Crystal & Space group & Case & Functional & Surface energy γ [J/m2] \\
\hline
orthorhombic TiOBr & Pmmn, #59 & (001)-oriented surface, Br termination above Ti & r²SCAN+U+rVV10 & 0.1 \\
tetragonal Cu₄Ge & I4/m, #87 & (101)-oriented surface, Cu termination above Cu and Ge & r²SCAN & 1.4 \\
β-AgVO3 & Cm & (010) surface, ending in AgVO3 over AgVO3 & r²SCAN & 0.7 \\
tetragonal Ti₅Si₄ & P4₁2₁2, #92 & (110)-oriented surface, Ti₅Si₄ termination above 2 Si & r²SCAN & 2.0 \\
monoclinic Y₃IrGa₃ & C2/m, #12 & (001)-oriented surface, Ga termination above Ir & r²SCAN & 1.3 \\
cubic Cs₂LiCo(CN)₆ & Fm3̄m, #225 & (110)-oriented surface, 2 N termination above 2 C & r²SCAN & 0.2 \\
tetragonal SrAgAl₆ & P4/mmm, #123 & (102)-oriented surface, Al termination above Al and Al & r²SCAN & 0.9 \\
Ba3Ta5O15 & P4/mbm & (110) surface, ending in half a plane of O over half a plane of Ba, O, half a plane of O and Ta2O2 & r²SCAN & 1.2 \\